Formula & Symmetry & System & measured & Functional & Remark & Result \\
\hline
As$_4$Ca$_2$Ir$_3$ & P4mm, no. 99 & - & - & DFT (r2SCAN) & - & volumetric mass density 9.247 g/cm3; mean NN distance 2.596 angstrom; lattice parameter a 4.148 angstrom; cell parameter along the c axis 9.983 angstrom; average Ir-site bond length (first coordination sphere) 2.479 angstrom \\
CoMgSc$_2$ & P4/mmm, no. 123 & - & - & revTPSS & doubtful: the cell isn't fully relaxed & volume 19 A^3/atom \\
N$_7$Nb$_2$Ti$_3$V$_2$ & R3m, no. 160 & under 20 GPa pressure & - & GFN1-xTB (tight binding) & - & volume 8 A^3/atom \\
ZrMo2CrN4 & P3m1 & - & - & DFT (LDA) & - & near-Fermi-level density of states (DOS, window half-width ≈ 0.2 eV) 0.530 states/eV per atom; spin polarization around the Fermi energy 22.46 %; maximum local spin moment 1.219 μB \\
Cd$_3$Se$_2$Te$_2$Zn & R3m, no. 160 & - & - & Stillinger-Weber (force field) & - & elastic constant C$_{44}$ 21.99 GPa; ν$_{VRH}$ 0.290; polycrystalline longitudinal sound velocity 3.764 km s⁻¹; transverse wave speed c$_T$ in a polycrystalline solid 2.048 km s⁻¹; Debye temperature from elastic wave velocities 220.5 K \\
C6H4BClF3PO2 & C2/c & - & - & SevenNet-0+D3(BJ) (machine-learned potential) & without LO-TO splitting & maximum zone-center phonon frequency (no LO-TO splitting) 3539 cm⁻¹ \\
C$_{14}$H$_{12}$N$_2$O$_4$ & P$\bar{1}$, no. 2 & under 3 GPa pressure & - & r2SCAN+D3(BJ) & - & lowest q = 0 optical phonon frequency ν$_{opt}$ (minus sign if imaginary) 78.92 cm⁻¹ \\
Co$_2$TaY$_2$ & Immm, no. 71 & - & - & SevenNet-0 (machine-learned potential) & without LO-TO splitting & maximum zone-center phonon frequency (no LO-TO splitting) 185 cm⁻¹ \\
ScInGaAlAs4 & Pm & at 0.5 GPa & - & PBE0 & - & theoretical lowest direct bandgap 2.067 eV \\
TiTa & Pmmn & on the lattice of TiMo & - & DFT (r2SCAN) & - & Debye temperature from elastic wave velocities 254.5 K \\
Ge$_2$Y & Cmcm, no. 63 & constrained to the YSi$_2$ lattice & unstrained Ge2Y (Cc (tetragonal), I41/amd): band gap = 0 eV (a metal, no gap) & DFT (r2SCAN) & - & theoretical electronic band gap 0.0 eV \\
Be$_4$P$_3$Rb & R$\bar{3}$m, no. 166 & - & - & DFT-PBEsol & - & ΔH$_f$ -0.3 eV per atom \\
Sb$_3$Te$_4$ & R$\bar{3}$m, no. 166 & under 1.5 GPa pressure & - & r2SCAN+D3(BJ) & - & relative change in volume ΔV/V$_0$ -3.880 % \\
Nb$_2$Ni$_7$ & C2/m, no. 12 & applied [100]–[010] shear of +4.5% & - & MACE-MPA-0 (machine-learned potential) & - & ΔE vs. the undeformed cell 7.733 meV per atom; shearing stress 4.443 GPa \\
Cs2Cu2HfSe4 & P1 & - & - & hybrid DFT (HSE06) & - & volumetric mass density 5.256 g/cm3; mean NN distance 2.697 angstrom; lattice parameter a 7.873 angstrom; unit-cell edge length b 8.344 angstrom; cell parameter along the c axis 9.467 angstrom \\
Cl$_4$CsCu$_2$Tl & I222, no. 23 & - & - & hybrid DFT (HSE06) & doubtful: it relaxed to a cell whose proportions differ from the given one's by over 8% & theoretical electronic band gap 4.3 eV \\